Computed values

formula & space group & system & method & remark & substitution energy [eV] \\
\hline
chalcopyrite CdGeP$_2$ & - & As$_{\mathrm{P}}$, on 1 of 16 sublattice sites & DFT-HSE06 & doubtful: it includes the strain energy of another functional's geometry & 0.02 \\
Ge$_3$SeTe$_2$ & #156 & S$_{\mathrm{Se}}$, on 1 of 4 sublattice sites & optB86b-vdW & doubtful: it includes the strain energy of another functional's geometry & -0.12 \\
ScRu4Sn3 & I4/mmm & Al substituting for Sn (site 2 of 2), 1 in 12 & DFT-PBEsol & - & -0.79 \\
HfNiAuAl & #164 & Sc$_{\mathrm{Hf}}$, on 1 of 8 sublattice sites & MACE-MPA-0 (machine-learned potential) & - & -0.28 \\
Ag$_3$AsO$_4$ & #218 & Ta$_{\mathrm{As}}$, on 1 of 4 sublattice sites & DFT-PBEsol & - & -4.26 \\
MgSn$_4$Te$_5$ & #12 & Bi$_{\mathrm{Sn}}$ (site 2 of 2), on 1 of 12 sublattice sites & rev-vdW-DF2 & doubtful: it includes the strain energy of another functional's geometry & 0.69 \\
Al$_8$Ge & #139 & Ga$_{\mathrm{Al}}$ (next to 11 Al and 1 Ge), on 1 of 24 sublattice sites & PBEsol+D3(BJ) & doubtful: it includes the strain energy of another functional's geometry & 0.04 \\
B1 GaN & - & Cl$_{\mathrm{N}}$, on 1 of 27 sublattice sites & r2SCAN+D4 & - & 3.50 \\
HfNb$_2$Mo$_3$ & #123 & Zr$_{\mathrm{Nb}}$, on 1 of 8 sublattice sites & DFT-r2SCAN & - & 0.57 \\
Pt4NiCu11 & Fmmm & Mg substituting for Cu (site 5 of 5), 1 in 22 & r2SCAN+SOC & doubtful: it includes the strain energy of another functional's geometry & -0.91 \\
Pa$_3$As$_4$ & #220 & P$_{\mathrm{As}}$, on 1 of 16 sublattice sites & mBEEF & doubtful: it includes the strain energy of another functional's geometry & -0.24 \\
MgGaAlSe$_2$Te$_2$ & #1 & Sb$_{\mathrm{Se}}$ (site 1 of 2), on 1 of 10 sublattice sites & r2SCAN+D3(BJ) & doubtful: it includes the strain energy of another functional's geometry & 2.34 \\
HfSe$_3$ & #11 & Ni$_{\mathrm{Se}}$ (site 1 of 3), on 1 of 24 sublattice sites & rVV10 & - & 0.94 \\
BaSc$_2$Pt$_2$ & #139 & Zr$_{\mathrm{Sc}}$, on 1 of 10 sublattice sites & r2SCAN+SOC & doubtful: it includes the strain energy of another functional's geometry & 0.53 \\
Sc4BiAsSe2 & P2/m & P substituting for Se (site 2 of 2), 1 in 8 & DFT-HSE06 & - & -0.31 \\
La2Ir4CuP3 & P-4m2 & Sb substituting for P (5-fold site), 1 in 9 & r2SCAN+SOC & doubtful: it includes the strain energy of another functional's geometry & 1.15 \\